Calculated properties

At the r²SCAN+rVV10 level, a slab model of the tetragonal HfO2 (100) surface (P42/nmc, free-standing, 8 cation layers) (indexing cell: 3.6 × 3.6 × 5.2 Å, surface substitution: O → 2 Cl, count on each face: 1 per 37 Å² cell) (remark: not checked against measurements; it may have no barrier to the lower form; only metastable) shows a cation-plane spacing d(1–2), numbered from the outermost plane, mean of top and bottom of 1.578 angstrom, a cation-plane spacing d(2–3), numbered from the outermost plane, mean of top and bottom of 1.886 angstrom, a cation-plane spacing d(3–4), numbered from the outermost plane, mean of top and bottom of 1.786 angstrom and a cation-plane spacing d(4–5), numbered from the outermost plane, mean of top and bottom of 1.775 angstrom.
At the r²SCAN+rVV10 level, a free-standing (101) film of 5 cation layers cut from tetragonal (P42/nmc) Hf0.5Zr0.5O2 (indexed on a 3.6 × 3.6 × 5.2 Å cell, Hf and Zr in alternate planes, at -3% biaxial strain, bare) (remark: not checked against measurements) shows a separation of cation layers 1 and 2 (layer 1 at the face with positive polarization charge) of 3.059 angstrom, a separation of cation layers 2 and 3 (layer 1 at the face with positive polarization charge) of 3.080 angstrom, a separation of cation layers 3 and 4 (layer 1 at the face with positive polarization charge) of 3.072 angstrom and a separation of cation layers 4 and 5 (layer 1 at the face with positive polarization charge) of 3.008 angstrom.